First-principles data

With DFT-LDA, we obtain for a 2D sheet of CoI₂ (P3̄m1) (1 monolayer) a work function of 4.83 eV.
With DFT-LDA, we obtain for a 2D sheet of PtTe (R3̄m) (4-layer) a work function of 4.77 eV.
With BLYP, we obtain for the (110) surface of ZrTiN2 (P4/mmm) (4.4 Å film) a work function of 1.66 eV.
With GGA-PBE, we obtain for a (100) slab of ordered Hf₀.₅Zr₀.₅Si₂ (Pmma) (t_film = 5.5 Å) a work function of 4.31 eV.
With DFT-LDA, we obtain for a (010) slab of TiMo (Cmme) (t_film = 4.5 Å) a work function of 4.80 eV.
Calculations on a (110) slab of NbP (I4₁md) (t_film = 5.9 Å) with GGA-PBE yield a work function of 3.80 eV.
With rev-vdW-DF2, we obtain for a sheet of NbBiCl (P3m1) (2 layers) a work function of 4.07 eV.
Calculations on a (112̄0) slab of ordered Hf₀.₅Ti₀.₅N (P6̄m2) (t_film = 4.6 Å) with GGA-PBEsol yield a work function of 3.21 eV.
Calculations on the (11-20) surface of NbVC (P3m1) (7.6 Å film) with GGA-PBE yield a work function of 3.41 eV.
Calculations on a (0001)-oriented film of Ru (around 13 Å in thickness) with DFT-LDA yield a work function of 5.38 eV.
With GGA-PBE, we obtain for a (100) slab of PtNiSi₂ (Pmn2₁) (t_film = 3.5 Å) a work function of 4.69 eV.
With DFT-LDA, we obtain for a (110) slab of SrPd₂BiP (I4mm) (t_film = 8.9 Å) (remark: doubtful: the cells may differ in a second way, such as a distortion that only some of them made, so their differences needn't come from the stated change) a work function of 3.89 eV.
Calculations on a (010) slab of Ti₂HfCN₂ (Imm2) (t_film = 4.3 Å) with DFT-LDA yield a work function of 3.13 eV.
Calculations on a (100) slab of TiTaGe₂Si₂ (C2) (t_film = 6.4 Å) with GGA-PBEsol yield a work function of 4.30 eV.
With RPBE, we obtain for a (101̄0)-oriented film of Fe₂Ni (t_film ≈ 10 Å, surface ∥ parent {211}_cubic, outermost Fe → Ru) (remark: doubtful) a work function of 4.24 eV.
With optB88-vdW, we obtain for the (001) surface of CoNiGeSi (P21/m) (17.8 Å film) a work function of 4.46 eV.